Computed values

Hf$_3$S$_3$Se$_2$Te [P3m1] was studied in DFT (LDA) (remark: doubtful), where its density of states within about 0.4 eV of the Fermi energy equals 0.189 states/eV per atom.

A C-on-N substitution (next to 6 In) in YIn$_3$N$_4$ [Pm$\bar{3}$m] (12.5% C doping) was studied in DFT-r2SCAN, where its density of states within about 0.4 eV of the Fermi energy equals 0.317 states/eV per atom.

Within r2SCAN+D3(BJ)-ATM, Sc2Pt5Ge [Pbam] is found to have a density of states within about 0.4 eV of the Fermi energy of 0.549 states/eV per atom.

Within r2SCAN+rVV10, HfSi$_2$ [C2/c] is found to have a density of states within about 0.4 eV of the Fermi energy of 0.238 states/eV per atom.

A neutral Zr vacancy in ZrTiCu2Si4 [P4mm] (32-atom cell) was studied in DFT (LDA), where its density of states within about 0.4 eV of the Fermi energy equals 0.417 states/eV per atom.

Within DFT-r2SCAN, a Ca-on-Ba substitution (12-fold site) in tI32-BaGe$_3$ (substituted fraction x = 1/8) is found to have a density of states within about 0.4 eV of the Fermi energy of 0.375 states/eV per atom.

A Se-on-P substitution in Hf$_2$NiP [P$\bar{1}$] (substituted fraction x = 1/8) was studied in DFT-r2SCAN, where its density of states within about 0.4 eV of the Fermi energy equals 0.562 states/eV per atom.

Within DFT-PBEsol, CaRuO$_3$ [Cmcm] is found to have a density of states within about 0.4 eV of the Fermi energy of 0.682 states/eV per atom.

Within DFT-HSE06, a Ge-on-Al substitution in gamma′-Ni$_3$Al [Pm$\bar{3}$m] (25% Ge doping) is found to have a density of states within about 0.4 eV of the Fermi energy of 0.233 states/eV per atom, a spin polarization near the Fermi level of 17.24 %, a total magnetization of the cell of 5.396 μB and a largest single-site spin moment (m$_{max}$) of 0.562 μB.

Within r2SCAN+SOC, a neutral Bi vacancy (site 2 of 2) in Y5SbBi4 [Immm] (30-atom cell) is found to have a density of states within about 0.4 eV of the Fermi energy of 0.242 states/eV per atom.

AgFeAsO$_4$ [I$\bar{4}$] was studied in DFT (LDA), where its density of states within about 0.4 eV of the Fermi energy equals 0.352 states/eV per atom, its spin polarization near the Fermi level equals -96.01 % and its largest single-site spin moment (m$_{max}$) equals 3.552 μB.

Within HSEsol, neutral Al on the Mg site in Mg$_3$Y$_3$PtCuAl [P3] (27 atoms/cell) is found to have a density of states within about 0.4 eV of the Fermi energy of 0.526 states/eV per atom.

A Ru-on-Al substitution in PdAl$_2$ [Fm$\bar{3}$m] (substituted fraction x = 1/32) was studied in DFT-PBEsol (remark: doubtful), where its density of states within about 0.4 eV of the Fermi energy equals 0.403 states/eV per atom.

Within DFT-r2SCAN, the neutral H interstitial in Ta$_4$CoP [P4/mcc] (24 atoms/cell) is found to have a density of states within about 0.4 eV of the Fermi energy of 0.619 states/eV per atom.

Within DFT-HSE06, As substituting for Si (next to 4 Ge, 5 Si, 3 Ta and 2 Ti) in Ti2Ta2Ge3Si5 [C2] (1 in 10) is found to have a density of states within about 0.4 eV of the Fermi energy of 0.274 states/eV per atom.

Within DFT-PBEsol, a neutral Y vacancy defect in YMnGe [Pnma] (24 atoms/cell) is found to have a density of states within about 0.4 eV of the Fermi energy of 0.773 states/eV per atom, a spin polarization near the Fermi level of 1.39 %, a total magnetization of the cell of 0.704 μB and a largest single-site spin moment (m$_{max}$) of 3.279 μB.